First-principles data

CsAlSbH (R3m), on the lattice of RbAlSbH by GGA-PBEsol (remark: without LO-TO splitting) -> highest zone-center phonon 1617 cm⁻¹